DFT results

Compound	Case	Functional	Remark	Adsorption energy penalty vs. the clean surface (positive = weaker binding) [eV]
adsorbed O atom on O-precovered Mo(110), precoverage 6.8 × 10¹⁴ cm⁻²	slab cell with a surface area of 1.75 nm²	optB88-vdW//rev-vdW-DF2	the same calculation in rev-vdW-DF2 missed its lab check on clean surfaces; the clean surface's cell may differ in width	0.40
adsorbed HCl on Ir(111) with preadsorbed Cl at 7.8 atoms/nm²	slab cell with a surface area of 1.03 nm²	rev-vdW-DF2	this method missed its lab check on clean surfaces; the search may have missed a lower arrangement of the layer; it binds differently on the clean surface	0.05